Simulation summary

crystal & symmetry & system & method & result \\
\hline
Mn$_2$Ga$_2$Si & - & (0001)-oriented slab, around 10 Å in thickness, indices relative to the ordered structure's axes, outermost Ga exchanged for In & r2SCAN meta-GGA & total magnetic moment per atom 1.24 μ_B/atom \\
Pb8Se3Te4S & Pm & - & GGA-PBEsol & formation enthalpy -0.43 eV/atom \\
Ga$_6$Se$_5$S & - & V$_{Se}^{×}$ defect (site 4 of 5) in a sheet, 36 atoms/cell & r2SCAN meta-GGA & conduction band minimum below the vacuum level 4.61 eV \\
Ga$_3$NAs$_2$ & Pmm2, #25 & - & r2SCAN meta-GGA & length of lattice vector a 3.743 Å; cell length b 11.32 Å; lattice constant c 5.213 Å \\